With HSE, we obtain for substitutional O on the N site adjacent to substitutional Zr on the Al site in 2H-aluminum nitride (charge -1, spin 1/2, about Cs symmetry, nucleus: Al with 4 N at 1.88 to 1.90 Å, 5.32 Å from the atom with the most spin, mean of 2 alike) (remark: the isotropic part lacks core polarization) an isotropic ²⁷Al HFCC of 14.2 MHz and a b(²⁷Al) = (A∥ − A_iso)/2 of 0.88 MHz.

Calculations on Ru on Al's site in alpha-Al2O3 [R-3c] (charge +1, spin 1, about C1 symmetry, nucleus: Al with 6 O at 1.83 to 2.00 Å, 2.85 Å from the atom with the most spin) with HSE (remark: the isotropic part lacks core polarization) yield an isotropic ²⁷Al HFCC of 4.57 MHz and a b(²⁷Al) = (A∥ − A_iso)/2 of 0.92 MHz.